Within PBE, HfRuTe (F4̄3m) is found to have a density ρ of 10.82 g cm⁻³, a decomposition energy (negative if stable) of 72 meV/atom, an E_coh of 5.79 eV/atom and a total DOS at the Fermi energy of 0.01 per eV per atom.

Within r2SCAN+U fit to orders, Cr3MoO8 (P2) (transition: Curie) is found to have a magnon stiffness by total-energy mapping analysis of 87 meV Å².

Hg₃S₂ (C2/m) was studied in HSE06+D3, where its calculated E_gap equals 0.94 eV.

K₂CuSe₂ (Pmm2) (non-spin-polarized) was studied in r²SCAN, where its ΔEf equals -0.89 eV/atom.

LaYTi₂O₆ (P2₁/m) was studied in r²SCAN, where its calculated Eg^dir equals 0.43 eV.

NaCaLuF₆ (P3) was studied in r²SCAN, where its cell volume per atom equals 11.8 A^3/atom.

L10 platinum manganese was studied in r²SCAN, where its density ρ equals 14.13 g cm⁻³, its decomposition energy (negative if stable) equals -176 meV/atom, its E_coh equals 5.21 eV/atom and its total DOS at the Fermi energy equals 0.09 per eV per atom.

Within r2SCAN+rVV10, TlAgCd2S4 (P-42c) is found to have a calculated Eg^dir of 0.41 eV.